Calculated properties

compound; case; method; remark; log₁₀ of the Ru(0001)-to-H-terminated Si3N4 uptake rate ratio at 150 °C; log₁₀ of the Ru(0001)-to-H-terminated Si3N4 uptake rate ratio at 250 °C; log₁₀ of the Ru(0001)-to-H-terminated Si3N4 uptake rate ratio at 350 °C
bare Ru(0001) versus β-Si3N4(0001) with 6.0 Si-H and 6.0 NH per nm²; initial uptake of RuO4 with no inhibitor, precursor at 10 Pa; transition-state theory on rev-vdW-DF2//r²SCAN+rVV10 (no better than guessing on published processes); "this method missed its lab check on sticking probabilities; first steps on ideal surfaces, not a film's selectivity; this approach missed its lab check on selectivity; uptake on Ru(0001) may be too high"; 1.5; 1.8; 1.9